Computed values

Compound; System; Theory; Result
gaseous AsO(OH)⁻; doublet, anion of: hydroxooxoarsenic; ωB97X-D3(BJ); "charge on the As atom from Hirshfeld population analysis (HPA) -0.12 e; Hirshfeld charge q of the O atom bonded only to the central As -0.57 e; charge on the hydroxy group from Hirshfeld population analysis -0.30 e; Hirshfeld ρs(As) 0.71; Hirshfeld spin on the terminal O bound directly to the central As 0.22; integrated spin density on the OH ligand (Hirshfeld partitioning) 0.07"
gaseous As(OMe)3; name: trimethoxyarsine; ωB97X-D3(BJ); "charge on the As atom from Hirshfeld population analysis (HPA) 0.44 e; lowest Hirshfeld group charge among the methoxy ligands -0.15 e; highest sum of Hirshfeld atomic charges within one methoxide ligand -0.14 e"